Calculated properties

harmonic transition-state theory on RPBE//rev-vdW-DF2 run on dissociation of adsorbed CH3C(O)O into adsorbed CH2C(O)O and H on Ir(100) finished: log10 of the rate constant of the forward reaction in s⁻¹ at 200 °C = -1.7, log10 of the rate constant of the forward reaction in s⁻¹ at 300 °C = 0.6, log10 of the rate constant of the forward reaction in s⁻¹ at 400 °C = 2.2, common logarithm of the rate constant of the back reaction in s⁻¹ per site, at 300 °C and unit coverages = 4.8
harmonic transition-state theory on optB88-vdW//rev-vdW-DF2 run on splitting of CH2NCHCH* into CHCHN* and CH2* on the Ni2Al3(10-11) surface with aluminum as the outermost layer (remark: the same calculation in rev-vdW-DF2 missed its lab check on barriers) finished: log10 of the rate constant of the forward reaction in s⁻¹ at 200 °C = 2.6, log10 of the rate constant of the forward reaction in s⁻¹ at 300 °C = 4.5, log10 of the rate constant of the forward reaction in s⁻¹ at 400 °C = 5.9, common logarithm of the rate constant of the back reaction in s⁻¹ per site, at 300 °C and unit coverages = -4.1
harmonic transition-state theory on r2SCAN+rVV10//rev-vdW-DF2 run on reaction Al(CH3CH(CH2)CH3)3* → Al(CH3CH(CH2)CH3)2* + CH3CH(CH2)CH3* on Al/Sc-terminated Al3Sc(111) precovered with 5.4 I per nm², in-plane cell area 2.03 nm² (remark: the same calculation in rev-vdW-DF2 missed its lab check on clean surfaces' barriers; the saddle has no imaginary mode on a rigid slab; may be too fast, as any rise to the separated fragments isn't counted) finished: log10 of the rate constant of the forward reaction in s⁻¹ at 200 °C = 2.1, log10 of the rate constant of the forward reaction in s⁻¹ at 300 °C = 3.8, log10 of the rate constant of the forward reaction in s⁻¹ at 400 °C = 5.0
harmonic transition-state theory on optB88-vdW//rev-vdW-DF2 run on the reaction HCOOH* → HCOO* + H* on Rh(100) (remark: the same calculation in rev-vdW-DF2 missed its lab check on barriers) finished: log10 of the rate constant of the forward reaction in s⁻¹ at 200 °C = 10.5, log10 of the rate constant of the forward reaction in s⁻¹ at 300 °C = 10.9, log10 of the rate constant of the forward reaction in s⁻¹ at 400 °C = 11.2, common logarithm of the rate constant of the back reaction in s⁻¹ per site, at 300 °C and unit coverages = 4.5, log10 of the probability of reaction per surface impingement from the gas at 300 °C = 0.0
harmonic transition-state theory on RPBE//rev-vdW-DF2 run on splitting of Al(CH3)F2* into AlF2* and CH3* on the NiAl(100) surface with aluminum as the outermost layer finished: log10 of the rate constant of the forward reaction in s⁻¹ at 200 °C = 5.6, log10 of the rate constant of the forward reaction in s⁻¹ at 300 °C = 6.8, log10 of the rate constant of the forward reaction in s⁻¹ at 400 °C = 7.6, common logarithm of the rate constant of the back reaction in s⁻¹ per site, at 300 °C and unit coverages = 7.0, log10 of the probability of reaction per surface impingement from the gas at 300 °C = 0.0
harmonic transition-state theory on RPBE//rev-vdW-DF2 run on reaction Cu(C2H5)* → Cu* + C2H5* on Al/Cu-terminated η2-CuAl(001) (axes b < c < a) finished: log10 of the rate constant of the forward reaction in s⁻¹ at 200 °C = 7.1, log10 of the rate constant of the forward reaction in s⁻¹ at 300 °C = 8.1, log10 of the rate constant of the forward reaction in s⁻¹ at 400 °C = 8.8, common logarithm of the rate constant of the back reaction in s⁻¹ per site, at 300 °C and unit coverages = 7.9
harmonic transition-state theory on r2SCAN+rVV10//rev-vdW-DF2 run on reaction Mo(NH3)Cp2* → MoCp2* + NH3* on Mo/N-terminated β-Mo2N(001) (remark: the same calculation in rev-vdW-DF2 missed its lab check on barriers; an adsorbate's ring lies on the surface, and has nearly left its metal; the barrier may be far too high, as the path may not begin at the reactant's lowest pose) finished: log10 of the rate constant of the forward reaction in s⁻¹ at 200 °C = 5.0, log10 of the rate constant of the forward reaction in s⁻¹ at 300 °C = 6.3, log10 of the rate constant of the forward reaction in s⁻¹ at 400 °C = 7.3
harmonic transition-state theory on optB88-vdW//rev-vdW-DF2 run on reaction HfH(cyclo[CCHCHCHCH])(Cp)* → HfH(cyclo[CCHCHCHCH])* + (Cp)* on Hf/N-terminated HfN(100) (remark: the same calculation in rev-vdW-DF2 missed its lab check on barriers) finished: log10 of the rate constant of the forward reaction in s⁻¹ at 200 °C = 5.2, log10 of the rate constant of the forward reaction in s⁻¹ at 300 °C = 6.6, log10 of the rate constant of the forward reaction in s⁻¹ at 400 °C = 7.6, common logarithm of the rate constant of the back reaction in s⁻¹ per site, at 300 °C and unit coverages = 8.9
harmonic transition-state theory on r2SCAN+rVV10//rev-vdW-DF2 run on the reaction Ru(EtCp)(dmpd)* + O* → Ru(CH3C(CH)CHC(CH2)CH3)(EtCp)* + OH* on Ru(10-15) precovered with 5.9 O per nm², 1.69 nm² cell, dmpd: 2,4-dimethylpentadienyl (remark: the same calculation in rev-vdW-DF2 missed its lab check on clean surfaces' barriers; the layer rearranges into a higher form than its reference, and a lower one may exist; the barrier may be far too high, as the path may not begin at the reactant's lowest pose; the search may have missed a lower arrangement of the layer; may be too fast, as any rise to the separated fragments isn't counted) finished: log₁₀(k1/s⁻¹), forward step, per site with θ = 1 for each adsorbed reactant, T = 200 °C = -4.7, log₁₀(k1/s⁻¹), forward step, per site with θ = 1 for each adsorbed reactant, T = 300 °C = -1.6, log₁₀(k1/s⁻¹), forward step, per site with θ = 1 for each adsorbed reactant, T = 400 °C = 0.5
harmonic transition-state theory on rev-vdW-DF2 run on reaction Zr(CH3O)(MeCp)2(CH2)* → Zr(CH3O)(MeCp)2* + CH2* on Si-terminated ZrSi2(021) (axes c < a < b) (remark: this method missed its lab check on barriers) finished: log10 of the rate constant of the forward reaction in s⁻¹ at 200 °C = 5.4, log10 of the rate constant of the forward reaction in s⁻¹ at 300 °C = 6.6, log10 of the rate constant of the forward reaction in s⁻¹ at 400 °C = 7.5, common logarithm of the rate constant of the back reaction in s⁻¹ per site, at 300 °C and unit coverages = 7.3
harmonic transition-state theory on RPBE//rev-vdW-DF2 run on SiI2(ads) → SiI(ads) + I(ads) on tetragonal MoSi2(110) (Mo/Si termination) (remark: the saddle has no imaginary mode on a rigid slab) finished: log10 of the rate constant of the forward reaction in s⁻¹ at 200 °C = 12.2, log10 of the rate constant of the forward reaction in s⁻¹ at 300 °C = 12.2, log10 of the rate constant of the forward reaction in s⁻¹ at 400 °C = 12.2, common logarithm of the rate constant of the back reaction in s⁻¹ per site, at 300 °C and unit coverages = 9.1, log10 of the probability of reaction per surface impingement from the gas at 300 °C = 0.0
harmonic transition-state theory on RPBE//rev-vdW-DF2 run on the reaction SiF3CH3* → SiF2CH3* + F* on Si-terminated HfSi(210) (axes b < c < a) (remark: DFT didn't follow the whole path) finished: log10 of the rate constant of the forward reaction in s⁻¹ at 200 °C = 5.8, log10 of the rate constant of the forward reaction in s⁻¹ at 300 °C = 6.9, log10 of the rate constant of the forward reaction in s⁻¹ at 400 °C = 7.8, common logarithm of the rate constant of the back reaction in s⁻¹ per site, at 300 °C and unit coverages = 4.0, log10 of the probability of reaction per surface impingement from the gas at 300 °C = -9.5
harmonic transition-state theory on r2SCAN+rVV10//rev-vdW-DF2 run on H loss from adsorbed cyclopentadienyl to give cyclo[CCHCHCHCH]* and H* on Pt(111) (remark: the same calculation in rev-vdW-DF2 missed its lab check on barriers) finished: log10 of the rate constant of the forward reaction in s⁻¹ at 200 °C = 1.1, log10 of the rate constant of the forward reaction in s⁻¹ at 300 °C = 3.3, log10 of the rate constant of the forward reaction in s⁻¹ at 400 °C = 4.9, common logarithm of the rate constant of the back reaction in s⁻¹ per site, at 300 °C and unit coverages = 7.4
harmonic transition-state theory on optB88-vdW//rev-vdW-DF2 run on NbBr5(a) → NbBr4(a) + Br(a) on Si-terminated NbSi2(10-12) predosed to a coverage of 5.2 I atoms/nm², in-plane cell area 1.53 nm² (remark: the same calculation in rev-vdW-DF2 missed its lab check on clean surfaces' barriers; an adsorbed state may be short-lived; the saddle has no imaginary mode on a rigid slab; the surface itself rearranges; the layer rearranges into a higher form than its reference, and a lower one may exist; may be too fast, as any rise to the separated fragments isn't counted) finished: log10 of the rate constant of the forward reaction in s⁻¹ at 200 °C = -6.6, log10 of the rate constant of the forward reaction in s⁻¹ at 300 °C = -3.6, log10 of the rate constant of the forward reaction in s⁻¹ at 400 °C = -1.6
harmonic transition-state theory on optB88-vdW//rev-vdW-DF2 run on dissociation of adsorbed H2 into 2 adsorbed H atoms on Mo(321) at an O precoverage of 10.8 nm⁻², in-plane cell area 1.11 nm² (remark: the same calculation in rev-vdW-DF2 missed its lab check on clean surfaces' barriers) finished: log10 of the rate constant of the forward reaction in s⁻¹ at 200 °C = 10.7, log10 of the rate constant of the forward reaction in s⁻¹ at 300 °C = 11.1, log10 of the rate constant of the forward reaction in s⁻¹ at 400 °C = 11.3, log10 γ (reaction probability per gas-phase collision with the surface, no blocking by the layer, 300 °C) = -0.2
harmonic transition-state theory on RPBE//rev-vdW-DF2 run on the reaction N(CH3)2* → CH3NCH2* + H* on Al-terminated Al3Ta(110) precovered with 17.2 Al per nm², 1.4 nm² cell (remark: the barrier may be too high, as the path starts above the reactants' lowest state; the saddle has no imaginary mode on a rigid slab) finished: log10 of the rate constant of the forward reaction in s⁻¹ at 200 °C = -2.0, log10 of the rate constant of the forward reaction in s⁻¹ at 300 °C = 0.8, log10 of the rate constant of the forward reaction in s⁻¹ at 400 °C = 2.8
harmonic transition-state theory on RPBE//rev-vdW-DF2 run on reaction ZrCpCl3* + Al* → ZrCpCl2* + AlCl* on Al-terminated D023-ZrAl3(110) finished: log₁₀(k1/s⁻¹), forward step, per site with θ = 1 for each adsorbed reactant, T = 200 °C = 6.6, log₁₀(k1/s⁻¹), forward step, per site with θ = 1 for each adsorbed reactant, T = 300 °C = 7.7, log₁₀(k1/s⁻¹), forward step, per site with θ = 1 for each adsorbed reactant, T = 400 °C = 8.5, common logarithm of the rate constant of the back reaction in s⁻¹ per site, at 300 °C and unit coverages = 3.5
harmonic transition-state theory on RPBE//rev-vdW-DF2 run on the reaction Al(CH3CH(CH2)CH3)3* → Al(CH3CH(CH2)CH3)2* + CH3CH(CH2)CH3* on Al-terminated RuAl(100) precovered with 1.9 (EtCp) per nm², 1.61 nm² cell (remark: the layer rearranges into a lower form than its reference; counts from the reactant's rearranged layer; the top may be too high, as its layer is in a higher form than the reactant's; the search may have missed a lower arrangement of the layer; may be too fast, as any rise to the separated fragments isn't counted; the reactant is unbound in this method, so this means little) finished: log10 of the rate constant of the forward reaction in s⁻¹ at 200 °C = -5.7, log10 of the rate constant of the forward reaction in s⁻¹ at 300 °C = -2.8, log10 of the rate constant of the forward reaction in s⁻¹ at 400 °C = -0.7
harmonic transition-state theory on RPBE//rev-vdW-DF2 run on the reaction Si2H6* → SiH3SiH2* + H* on Si-terminated CoSi2(111) precovered with 3.4 acac per nm², 1.49 nm² cell, acac: acetylacetonate (remark: the layer has a lower arrangement that the search missed; the surface itself rearranges; the layer rearranges into a higher form than its reference, and a lower one may exist; the reactant is unbound in this method, so this means little) finished: log10 of the rate constant of the forward reaction in s⁻¹ at 200 °C = -15.1, log10 of the rate constant of the forward reaction in s⁻¹ at 300 °C = -10.7, log10 of the rate constant of the forward reaction in s⁻¹ at 400 °C = -7.6
harmonic transition-state theory on optB88-vdW//rev-vdW-DF2 run on reaction SiH3CH3* → SiH2CH3* + H* on Si-terminated PtSi(011) (axes b < a < c) precovered with 17.7 Pt per nm², in-plane cell area 1.58 nm² (remark: the same calculation in rev-vdW-DF2 missed its lab check on clean surfaces' barriers; an adsorbed state may be short-lived; it may split as it lands; no saddle was found on the path) finished: log10 of the rate constant of the forward reaction in s⁻¹ at 200 °C = 13.0, log10 of the rate constant of the forward reaction in s⁻¹ at 300 °C = 13.1, log10 of the rate constant of the forward reaction in s⁻¹ at 400 °C = 13.1
harmonic transition-state theory on optB88-vdW//rev-vdW-DF2 run on CHNH* → CNH* + H* step on the (101) face of Al/Cu-terminated θ-CuAl2 (remark: the same calculation in rev-vdW-DF2 missed its lab check on barriers) finished: log10 of the rate constant of the forward reaction in s⁻¹ at 200 °C = -3.5, log10 of the rate constant of the forward reaction in s⁻¹ at 300 °C = -0.6, log10 of the rate constant of the forward reaction in s⁻¹ at 400 °C = 1.5, common logarithm of the rate constant of the back reaction in s⁻¹ per site, at 300 °C and unit coverages = 2.7
harmonic transition-state theory on RPBE//rev-vdW-DF2 run on decomposition of Co(CO)3(NO)* to Co(CO)2(NO)* + CO* on H-covered Al/Co-terminated CoAl(110) at 4.4 H/nm², in-plane cell area 0.91 nm² (remark: may be too fast, as any rise to the separated fragments isn't counted) finished: log10 of the rate constant of the forward reaction in s⁻¹ at 200 °C = 11.4, log10 of the rate constant of the forward reaction in s⁻¹ at 300 °C = 11.6, log10 of the rate constant of the forward reaction in s⁻¹ at 400 °C = 11.7, log10 γ (reaction probability per gas-phase collision with the surface, no blocking by the layer, 300 °C) = 0.0
harmonic transition-state theory on r2SCAN+rVV10//rev-vdW-DF2 run on bond scission in adsorbed SiFCH3 yielding SiCH3* + F* on the Ni/Si termination of NiSi(010) (Miller indices for b < a < c) (remark: the same calculation in rev-vdW-DF2 missed its lab check on barriers) finished: log10 of the rate constant of the forward reaction in s⁻¹ at 200 °C = 9.3, log10 of the rate constant of the forward reaction in s⁻¹ at 300 °C = 9.8, log10 of the rate constant of the forward reaction in s⁻¹ at 400 °C = 10.2, common logarithm of the rate constant of the back reaction in s⁻¹ per site, at 300 °C and unit coverages = 6.0
harmonic transition-state theory on r2SCAN+rVV10//rev-vdW-DF2 run on cyclo[CCCCCHCH](a) → CCCHCHCC(a) step on a Ti5Si3(0001) slab with mixed Si–Ti termination (remark: the same calculation in rev-vdW-DF2 missed its lab check on barriers; run without spin, with rev-vdW-DF2's change with spin added; the program warned about an electronic state) finished: log10 of the rate constant of the forward reaction in s⁻¹ at 200 °C = 2.0, log10 of the rate constant of the forward reaction in s⁻¹ at 300 °C = 4.1, log10 of the rate constant of the forward reaction in s⁻¹ at 400 °C = 5.6, log10 of the reverse rate constant in s⁻¹ at 300 °C = -1.8